Mn solute at the Σ9(114)[1-10] STGB in fcc Ir, A = 1.25 nm² per solute / r2SCAN meta-GGA (remark: this method missed its lab check) / solute binding energy at the most stable site relative to a substitutional site in bulk Ir, negative if bound: -0.34 eV
Si at the Ir/SiO2 coincidence phase boundary, (111) plane of Ir against the O-terminated (0001) plane of α-quartz SiO2, one impurity atom per 0.83 nm², near-coincidence match of 13:4 surface cells, in-plane rotation 13.9°, misfit accommodated by straining SiO2 -0.4% and -0.4% / RPBE (remark: not checked against measurements; an idealized interface, with no sites tried inside the SiO2; the partner has distorted; a lower, rearranged form isn't counted) / solute binding energy at the most stable site relative to a substitutional site in bulk Ir, negative if bound: -2.73 eV
S at the Ir(111)/TaN(0001) coincidence interface with Ta-terminated WC-type TaN, one impurity atom per 1.02 nm², near-coincidence match of 16:13 surface cells, in-plane rotation 13.9°, misfit accommodated by straining TaN 2.7% and 2.7% / DFT (PBEsol) (remark: not checked against measurements; an idealized interface, with no sites tried inside the TaN) / solute binding energy at the most stable site relative to a substitutional site in bulk Ir, negative if bound: -1.07 eV
S at the coincidence interface of Ir(111) with bcc Ta(110), substituting on the most open Ir site, one solute atom per 0.77 nm², matched at 6:5 surface cells, rotated by 19.5°, Ta strained by 0.8% and -1.3% / r2SCAN meta-GGA (remark: not checked against measurements; an idealized interface, with no sites tried inside the Ta) / segregation energy from substitutional solution in bulk iridium (negative when the solute is bound): -1.16 eV
Si at the coincidence interface of Ir(111) with β-Si3N4(0001), one solute atom per 1.60 nm², matched at 25:3 surface cells, rotated by 30°, Si3N4 strained by 3.2% and 3.2% / RPBE (remark: not checked against measurements; an idealized interface, with no sites tried inside the Si3N4) / solute binding energy at the most stable site relative to a substitutional site in bulk Ir, negative if bound: -1.07 eV